Calculated properties

At the HSE06+D3 level, monoclinic In₂Al₃GaTe₅Se (Cm, no. 8) shows an In₂Ga₄Te₅Se–In₂Al₄Te₅Se mixing energy (Cm endmembers as reference) of -8.606 meV per atom.